Calculated properties

Within r²SCAN on HSE06 geometries, an osmium dopant on a hafnium site (Os_{Hf}) in baddeleyite-type HfO2 (charge +2, spin 1, about C1 symmetry, nucleus: O with 1 Os at 1.97 Å and 2 Hf at 2.12 Å, 1.97 Å from the atom with the most spin) is found to have a nuclear quadrupole coupling constant of ¹⁷O of -5.47 MHz and a net spin within the atom's Voronoi cell of 0.061 electrons.